crystal, symmetry, system, theory, remark, cell spin magnetic moment [Bohr magnetons], maximum atom-resolved spin moment [Bohr magnetons]
TaSbO5, Amm2, "neutral Ta vacancy, 28-atom cell", GGA-PBEsol, "doubtful: the moment doesn't fit the electron count, so bands are partly filled on this k-mesh", 2.559, 1.101